DFT results

crystal & system & functional & remark & mean on-site electrostatic potential of layer 5 with respect to that of layer 4 (layers labeled from the bottom) [mV] & Δn$_e$ transferred upwards from layer 4 to layer 5 [×10¹² cm⁻²] & mean on-site electrostatic potential of layer 6 with respect to that of layer 5 (layers labeled from the bottom) [mV] & Δn$_e$ transferred upwards from layer 5 to layer 6 [×10¹² cm⁻²] \\
\hline
AbA CaC AbA CaC AbA BcB-stacked 6-layer WS$_2$ & site letters run upward through the stack, cations lowercase and anions uppercase & r2SCAN+rVV10 & not checked against measurements & -55.1 & 1.71 & -60.5 & 1.70 \\